When the reaction [C11H19O2]* + Ru(EtCp)2 → EtCp* + [C11H19O2]Ru(EtCp) (Ru(EtCp)2 = bis(ethylcyclopentadienyl)ruthenium) at a full inhibitor layer of 2,2,6,6-tetramethyl-3,5-heptanedione (enol) (bound by Hthd + OH* → C11H19O2* + H2O; 1.4 per nm²) on amorphous SiO<sub>2</sub> film surface with an areal OH density of 4.1/nm² (1.45 nm² supercell) is calculated with optB88-vdW//r2SCAN+rVV10 (remark: not checked against measurements; a structure isn't fully relaxed; from a constrained structure, not a true saddle; one patch of a glass that a learned potential made; the reference layer relaxed to a lower form; the slab has a lower form), the TS energy relative to separated reactants is 6.74 eV and the activation barrier from the adsorbed state is 7.93 eV.